Calculated properties

| Compound | Symmetry | System | Functional | Remark | Result |
|---|---|---|---|---|---|
| TiTa2WP4 (titanium tantalum tungsten phosphide) | Pmm2 | - | r2SCAN | - | bulk modulus K 204 GPa |
| Na4Mg3CdH12 (sodium magnesium cadmium hydride) | P21/c | - | r2SCAN | - | ionisation energy of a hydrogen-like donor 37.71 meV; a_B* of a hydrogen-like donor 13.6 Å; effective static dielectric constant seen by a point charge 14.0 |
| La2BiO2 (lanthanum bismuth oxide) | Cmce | (112) face | r2SCAN | - | γ_surf 0.8 J/m^2 |
| MoTeO6 | Pc | - | r2SCAN | - | mass density 5.49 g/cm^3; energy relative to competing phases 14 meV per atom; crystal binding energy relative to isolated atoms 4.60 eV/atom |
| Nb2MnFeSi2 (niobium manganese iron silicide) | Pmc21 | - | r2SCAN | - | G 111 GPa; E-modulus 276 GPa |
| Ir6Pt2B8IBr2(001) slab | P-1 | - | r2SCAN | - | γ_surf 0.0 J/m^2 |
| VBO4(100) slab | I-4 | - | r²SCAN+rVV10 | - | semi-local DFT ionization potential (IP) 9.19 eV; semi-local DFT electron affinity (EA) 5.85 eV |
| YPd intermetallic | Cmcm | - | r2SCAN | - | volume per atom 22 Å^3/atom |
| V2W intermetallic | P-3m1 | - | r2SCAN | the magnetic order is undecided | largest local moment 0.18 μB; net magnetization 0.10 T; absolute DOS spin polarization at E_F 12 %; energy change from FM to the most stable non-FM ordering 0.0 meV per magnetic atom |
| Na4Hf3Be8 intermetallic | R-3m | (0001) face, alternate slab termination | r²SCAN+rVV10 | - | γ_surf 0.3 J/m^2 |
| ScTa40Sb8Se8 | C2 | - | r2SCAN | - | bulk modulus K 82 GPa |
| Na7LiPt8As8S16 | P1 | - | rev-vdW-DF2 | - | net magnetic moment μ 0.0 μB per atom |
| Mg2Ni3Pt intermetallic | R-3m | (10-17) face | r2SCAN | - | γ_surf 1.8 J/m^2 |
| Ca2U3O4Cl14 | P-1 | - | r²SCAN+rVV10 | - | ΔE_f -2.4 eV/atom |
| Th4TiN5 (thorium titanium nitride) | Immm | - | PBEsol | - | bulk modulus K 194 GPa |
| AcSCl | F-43m | - | r²SCAN+rVV10 | - | mass density 5.64 g/cm^3; energy relative to competing phases 23 meV per atom; crystal binding energy relative to isolated atoms 5.46 eV/atom |